According to r²SCAN, LiNOTi in Pbcm (no spin) has a density ρ of 3.27 g/cm^3 and a cohesive energy of 5.69 eV per atom.
At the r²SCAN+rVV10 level, Ga4LiNa3Te8 in P-4 shows a density ρ of 4.40 g/cm^3, a signed distance to the hull of all other phases (positive above) of 31 meV atom⁻¹ and a cohesive energy of 3.00 eV per atom.
At the r²SCAN+rVV10 level, Sn2I3Br in R-3m shows a density ρ of 4.89 g/cm^3, a signed distance to the hull of all other phases (positive above) of 26 meV atom⁻¹ and a cohesive energy of 2.71 eV per atom.
At the r²SCAN level, BiInLi in F-43m shows a density ρ of 7.34 g/cm^3, a cohesive energy of 2.32 eV per atom and a DOS at the Fermi level of 0.275 per eV per atom.